[DFT-r2SCAN] copper nickel palladium oxide (CuNiPdO₄) (Imma): elongation of the Wulff shape = 1, equilibrium crystal shape (ECS) flatness = 1.09, surface area fraction of the dominant form on the equilibrium crystal shape = 31 %, area-averaged γ of the equilibrium crystal shape (ECS) = 1.202 J m⁻², formation energy of a 5 nm nanoparticle = -0.692 eV atom⁻¹, equilibrium crystal shape (ECS) sphericity Ψ = 0.94
[r²SCAN+rVV10] TiWRe (Cmcm): elongation of the Wulff shape = 1.05, equilibrium crystal shape (ECS) flatness = 1, area-averaged γ of the equilibrium crystal shape (ECS) = 3.661 J m⁻², formation energy of a 5 nm nanoparticle = 0.082 eV atom⁻¹, equilibrium crystal shape (ECS) sphericity Ψ = 0.95
[DFT-r2SCAN] silver hafnium fluoride (Ag₃Hf₂F₁₄) (P1̄): elongation of the Wulff shape = 1.14, equilibrium crystal shape (ECS) flatness = 1.21, surface area fraction of the dominant form on the equilibrium crystal shape = 23 %, area-averaged γ of the equilibrium crystal shape (ECS) = 0.43 J m⁻², formation energy of a 5 nm nanoparticle = -2.695 eV atom⁻¹, equilibrium crystal shape (ECS) sphericity Ψ = 0.877
[r²SCAN+rVV10] Li2CuSb (F-43m): elongation of the Wulff shape = 1, equilibrium crystal shape (ECS) flatness = 1, area-averaged γ of the equilibrium crystal shape (ECS) = 0.719 J m⁻², formation energy of a 5 nm nanoparticle = -0.376 eV atom⁻¹, equilibrium crystal shape (ECS) sphericity Ψ = 0.93
[r²SCAN+rVV10] yttrium chromium boride (YCrB₄) (Pbam): elongation of the Wulff shape = 1.03, equilibrium crystal shape (ECS) flatness = 1.02, surface area fraction of the dominant form on the equilibrium crystal shape = 30 %, area-averaged γ of the equilibrium crystal shape (ECS) = 2.974 J m⁻², formation energy of a 5 nm nanoparticle = -0.488 eV atom⁻¹, equilibrium crystal shape (ECS) sphericity Ψ = 0.95
[r²SCAN+rVV10] intermetallic HgIn (R3̄m): elongation of the Wulff shape = 1.18, equilibrium crystal shape (ECS) flatness = 1, surface area fraction of the dominant form on the equilibrium crystal shape = 36 %, area-averaged γ of the equilibrium crystal shape (ECS) = 0.57 J m⁻², formation energy of a 5 nm nanoparticle = 0.085 eV atom⁻¹, equilibrium crystal shape (ECS) sphericity Ψ = 0.95
[DFT-r2SCAN] intermetallic Ta₃Ni₄ (I4/mmm): elongation of the Wulff shape = 1, equilibrium crystal shape (ECS) flatness = 1.01, surface area fraction of the dominant form on the equilibrium crystal shape = 37 %, area-averaged γ of the equilibrium crystal shape (ECS) = 2.67 J m⁻², formation energy of a 5 nm nanoparticle = 0.018 eV atom⁻¹, equilibrium crystal shape (ECS) sphericity Ψ = 0.94
[r²SCAN+rVV10] BaSrPrNbO6 (P-1): elongation of the Wulff shape = 1.03, equilibrium crystal shape (ECS) flatness = 1.05, surface area fraction of the dominant form on the equilibrium crystal shape = 14 %, area-averaged γ of the equilibrium crystal shape (ECS) = 1.15 J m⁻², formation energy of a 5 nm nanoparticle = -3.169 eV atom⁻¹, equilibrium crystal shape (ECS) sphericity Ψ = 0.93
[DFT-r2SCAN] strontium titanium oxide (Sr₅Ti₅O₁₃) (P1̄) (remark: with most of the surface rearranged): elongation of the Wulff shape = 1.04, equilibrium crystal shape (ECS) flatness = 1.02, surface area fraction of the dominant form on the equilibrium crystal shape = 12 %, area-averaged γ of the equilibrium crystal shape (ECS) = 1.083 J m⁻², formation energy of a 5 nm nanoparticle = -3.117 eV atom⁻¹, equilibrium crystal shape (ECS) sphericity Ψ = 0.95
[r²SCAN+rVV10] thallium niobium selenide (TlNb₆Se₈) (P3̄): elongation of the Wulff shape = 1.28, equilibrium crystal shape (ECS) flatness = 1, surface area fraction of the dominant form on the equilibrium crystal shape = 42 %, area-averaged γ of the equilibrium crystal shape (ECS) = 1.02 J m⁻², formation energy of a 5 nm nanoparticle = -0.829 eV atom⁻¹, equilibrium crystal shape (ECS) sphericity Ψ = 0.95
[DFT-r2SCAN] barium lanthanum oxide (Ba₃LaO₄) (C2/m): elongation of the Wulff shape = 1.02, equilibrium crystal shape (ECS) flatness = 1.09, surface area fraction of the dominant form on the equilibrium crystal shape = 27 %, area-averaged γ of the equilibrium crystal shape (ECS) = 0.432 J m⁻², formation energy of a 5 nm nanoparticle = -2.788 eV atom⁻¹, equilibrium crystal shape (ECS) sphericity Ψ = 0.90
[DFT-r2SCAN] manganese gallium carbide (Mn₆Ga₂C) (P4/mmm): elongation of the Wulff shape = 1.02, equilibrium crystal shape (ECS) flatness = 1, surface area fraction of the dominant form on the equilibrium crystal shape = 43 %, area-averaged γ of the equilibrium crystal shape (ECS) = 1.58 J m⁻², formation energy of a 5 nm nanoparticle = 0.005 eV atom⁻¹, equilibrium crystal shape (ECS) sphericity Ψ = 0.93
[DFT-r2SCAN] intermetallic Ru₅Ir₃ (Pmm2): elongation of the Wulff shape = 1.06, equilibrium crystal shape (ECS) flatness = 1.008, surface area fraction of the dominant form on the equilibrium crystal shape = 36 %, area-averaged γ of the equilibrium crystal shape (ECS) = 2.97 J m⁻², formation energy of a 5 nm nanoparticle = 0.300 eV atom⁻¹, equilibrium crystal shape (ECS) sphericity Ψ = 0.94
[DFT-r2SCAN] hexagonal titanium diboride: elongation of the Wulff shape = 1, equilibrium crystal shape (ECS) flatness = 1.06, area-averaged γ of the equilibrium crystal shape (ECS) = 3.36 J m⁻², formation energy of a 5 nm nanoparticle = -0.883 eV atom⁻¹, equilibrium crystal shape (ECS) sphericity Ψ = 0.92
[DFT-r2SCAN] zirconium zinc nitride (Zr₃Zn₃N) (Fd3̄m): elongation of the Wulff shape = 1, equilibrium crystal shape (ECS) flatness = 1, area-averaged γ of the equilibrium crystal shape (ECS) = 1.89 J m⁻², formation energy of a 5 nm nanoparticle = -0.621 eV atom⁻¹, equilibrium crystal shape (ECS) sphericity Ψ = 0.98
[r²SCAN+rVV10] In₄Sb₃Se (I4̄2m) (remark: with most of the surface rearranged): elongation of the Wulff shape = 1.1, equilibrium crystal shape (ECS) flatness = 1, surface area fraction of the dominant form on the equilibrium crystal shape = 38 %, area-averaged γ of the equilibrium crystal shape (ECS) = 0.39 J m⁻², formation energy of a 5 nm nanoparticle = -0.106 eV atom⁻¹, equilibrium crystal shape (ECS) sphericity Ψ = 0.97
[r²SCAN+rVV10] yttrium iridium selenide (Y₄IrSe₃) (Cmmm): elongation of the Wulff shape = 1, equilibrium crystal shape (ECS) flatness = 1.009, surface area fraction of the dominant form on the equilibrium crystal shape = 53 %, area-averaged γ of the equilibrium crystal shape (ECS) = 0.93 J m⁻², formation energy of a 5 nm nanoparticle = -1.569 eV atom⁻¹, equilibrium crystal shape (ECS) sphericity Ψ = 0.86
[DFT-r2SCAN] Ba₂LaCu₂CoO₇ (Pmmm): elongation of the Wulff shape = 1.09, equilibrium crystal shape (ECS) flatness = 1.016, surface area fraction of the dominant form on the equilibrium crystal shape = 30 %, area-averaged γ of the equilibrium crystal shape (ECS) = 0.86 J m⁻², formation energy of a 5 nm nanoparticle = -2.025 eV atom⁻¹, equilibrium crystal shape (ECS) sphericity Ψ = 0.94
[DFT-r2SCAN] plutonium niobium oxide (PuNbO₄) (C2/c): elongation of the Wulff shape = 1.15, equilibrium crystal shape (ECS) flatness = 1.36, surface area fraction of the dominant form on the equilibrium crystal shape = 27 %, area-averaged γ of the equilibrium crystal shape (ECS) = 0.94 J m⁻², formation energy of a 5 nm nanoparticle = -3.166 eV atom⁻¹, equilibrium crystal shape (ECS) sphericity Ψ = 0.911
[r²SCAN+rVV10] platinum telluride (PtTe) (R3̄m) (remark: with most of the surface rearranged): elongation of the Wulff shape = 1, equilibrium crystal shape (ECS) flatness = 2.818, surface area fraction of the dominant form on the equilibrium crystal shape = 49 %, area-averaged γ of the equilibrium crystal shape (ECS) = 0.62 J m⁻², formation energy of a 5 nm nanoparticle = -0.231 eV atom⁻¹, equilibrium crystal shape (ECS) sphericity Ψ = 0.78
[DFT-r2SCAN] hafnium zirconium gallium nitride (Hf₂ZrGaN) (Cmcm): elongation of the Wulff shape = 1.06, equilibrium crystal shape (ECS) flatness = 1.011, surface area fraction of the dominant form on the equilibrium crystal shape = 38 %, area-averaged γ of the equilibrium crystal shape (ECS) = 2.05 J m⁻², formation energy of a 5 nm nanoparticle = -0.874 eV atom⁻¹, equilibrium crystal shape (ECS) sphericity Ψ = 0.94
[DFT-r2SCAN] yttrium iridium germanide (Y₂Ir₃Ge₅) (Ibam): elongation of the Wulff shape = 1.11, equilibrium crystal shape (ECS) flatness = 1.08, surface area fraction of the dominant form on the equilibrium crystal shape = 20 %, area-averaged γ of the equilibrium crystal shape (ECS) = 1.28 J m⁻², formation energy of a 5 nm nanoparticle = -0.600 eV atom⁻¹, equilibrium crystal shape (ECS) sphericity Ψ = 0.96
[DFT-r2SCAN] intermetallic YSc₂Sn (Cmcm): elongation of the Wulff shape = 1.01, equilibrium crystal shape (ECS) flatness = 1.4, area-averaged γ of the equilibrium crystal shape (ECS) = 1.01 J m⁻², formation energy of a 5 nm nanoparticle = -0.326 eV atom⁻¹, equilibrium crystal shape (ECS) sphericity Ψ = 0.89
[DFT-r2SCAN] magnesium indium chromium sulfide (MgInCrS₄) (Imma): elongation of the Wulff shape = 1.25, equilibrium crystal shape (ECS) flatness = 1, area-averaged γ of the equilibrium crystal shape (ECS) = 0.599 J m⁻², formation energy of a 5 nm nanoparticle = -1.014 eV atom⁻¹
[r²SCAN+rVV10] zinc-blende GaBi (F-43m): elongation of the Wulff shape = 1, equilibrium crystal shape (ECS) flatness = 1, area-averaged γ of the equilibrium crystal shape (ECS) = 0.534 J m⁻², formation energy of a 5 nm nanoparticle = 0.141 eV atom⁻¹, equilibrium crystal shape (ECS) sphericity Ψ = 0.92
[r²SCAN+rVV10] CuC₆N₅H₄ (P1̄): elongation of the Wulff shape = 1.43, equilibrium crystal shape (ECS) flatness = 2.26, surface area fraction of the dominant form on the equilibrium crystal shape = 38 %, area-averaged γ of the equilibrium crystal shape (ECS) = 0.20 J m⁻², formation energy of a 5 nm nanoparticle = 0.145 eV atom⁻¹, equilibrium crystal shape (ECS) sphericity Ψ = 0.75
[DFT-r2SCAN] Y₄CSe₃ (I4/mmm): elongation of the Wulff shape = 1.18, equilibrium crystal shape (ECS) flatness = 1, surface area fraction of the dominant form on the equilibrium crystal shape = 40 %, area-averaged γ of the equilibrium crystal shape (ECS) = 0.61 J m⁻², formation energy of a 5 nm nanoparticle = -1.526 eV atom⁻¹, equilibrium crystal shape (ECS) sphericity Ψ = 0.84
[DFT-r2SCAN] NiAs-type vanadium phosphide (P6₃/mmc): elongation of the Wulff shape = 1.25, equilibrium crystal shape (ECS) flatness = 1, surface area fraction of the dominant form on the equilibrium crystal shape = 45 %, area-averaged γ of the equilibrium crystal shape (ECS) = 1.73 J m⁻², formation energy of a 5 nm nanoparticle = -0.723 eV atom⁻¹, equilibrium crystal shape (ECS) sphericity Ψ = 0.93
[r²SCAN+rVV10] CdSnSb2 (I-42d): elongation of the Wulff shape = 1.01, equilibrium crystal shape (ECS) flatness = 1, surface area fraction of the dominant form on the equilibrium crystal shape = 30 %, area-averaged γ of the equilibrium crystal shape (ECS) = 0.58 J m⁻², formation energy of a 5 nm nanoparticle = 0.099 eV atom⁻¹, equilibrium crystal shape (ECS) sphericity Ψ = 0.97
[DFT-r2SCAN] intermetallic Ti₃Co₂In₃ (P6̄2m): elongation of the Wulff shape = 1.07, equilibrium crystal shape (ECS) flatness = 1, surface area fraction of the dominant form on the equilibrium crystal shape = 45.7 %, area-averaged γ of the equilibrium crystal shape (ECS) = 1.53 J m⁻², formation energy of a 5 nm nanoparticle = -0.077 eV atom⁻¹, equilibrium crystal shape (ECS) sphericity Ψ = 0.94
[DFT-r2SCAN] yttrium nickel germanide (YNi₂Ge₂) (I4/mmm): elongation of the Wulff shape = 1, equilibrium crystal shape (ECS) flatness = 1.43, area-averaged γ of the equilibrium crystal shape (ECS) = 1.32 J m⁻², formation energy of a 5 nm nanoparticle = -0.542 eV atom⁻¹, equilibrium crystal shape (ECS) sphericity Ψ = 0.90
[DFT-r2SCAN] yttrium scandium oxide (Y₂Sc₂O) (P4/mmm): elongation of the Wulff shape = 1.06, equilibrium crystal shape (ECS) flatness = 1, surface area fraction of the dominant form on the equilibrium crystal shape = 30 %, area-averaged γ of the equilibrium crystal shape (ECS) = 1.18 J m⁻², formation energy of a 5 nm nanoparticle = -1.007 eV atom⁻¹, equilibrium crystal shape (ECS) sphericity Ψ = 0.95